Computed values

1. Au2RbCs5Br4 (C2): WC (remark: doubtful: it includes the strain energy of another functional's geometry) Rb3AuBr2–Cs3AuBr2 mixing energy (Immm endmembers as reference) 1.221 meV/atom